First-principles data

- monoclinic C₇H₈S in P2₁/c, no. 14: r²SCAN+rVV10 E above hull 123 meV/atom, cohesive energy of the solid 4.77 eV per atom, ρ 1.36 g/cm³
- tetragonal Sr₂MnCu₃As₄ in P4̄m2, no. 115: HSE06 theoretical band-gap energy 0.00 eV
- monoclinic Lu₄Al₂O₉: r²SCAN shifted to the HSE06 gap direct absorption onset at α = 1 μm⁻¹ 5.89 eV, theoretical absorption edge offset above Eg 0.07 eV, direct absorption onset at α = 10 μm⁻¹ 7.11 eV, direct optical absorption coefficient α at λ = 589 nm 0.00 per μm, theoretical maximum power conversion efficiency of a 0.5 μm thick solar cell from direct absorption 0.0 %
- Ta6V7 in R-3m: r²SCAN bulk modulus B 208 GPa